{"compound": "S at the Σ9 (114)[1-10] symmetric tilt grain boundary in fcc Ir", "system": "one solute atom per 1.25 nm²", "method": "RPBE", "remark": "the same calculation in r2SCAN missed its lab check", "impurity segregation energy from substitutional solution in bulk iridium, energetically most favourable site (negative if bound) [eV]": -1.49}